Computed values

[r2SCAN+D4] AsLiSTe (Pmc2₁): formation enthalpy = -0.57 eV/atom
[DFT-r2SCAN] Gd2ThSi6 (P6/mmm): formation enthalpy = -0.58 eV/atom
[r2SCAN+rVV10] Be₂CMn₅N (Pmm2): formation enthalpy = -0.14 eV/atom
[r2SCAN+U] CrO₅Si₂ (C2/m): formation enthalpy = -2.77 eV/atom
[r2SCAN+U+rVV10] NiMn12Cl21F5 (P1): formation enthalpy = -1.81 eV/atom
[PBE0] potassium trifluoromethoxide (Pnma): formation enthalpy = -2.08 eV/atom
[r2SCAN+rVV10] CsInSe₃Sr (Cmcm): formation enthalpy = -1.51 eV/atom
[DFT-r2SCAN] Li₅Ni₃Si₄ (P-3m1): formation enthalpy = -0.38 eV/atom
[r2SCAN+rVV10] Br₃KTi (Pnma): formation enthalpy = -1.61 eV/atom
[DFT-PBE] CaHf₂N₂Se₂ (R-3m): formation enthalpy = -1.64 eV/atom
[DFT-HSE06] La₂O₆W (I-42m): formation enthalpy = -3.01 eV/atom [measured: La2O6W (phase not stated): formation enthalpy -2807 kJ/mol]
[DFT-r2SCAN] AuCuF₆ (R-3): formation enthalpy = -1.37 eV/atom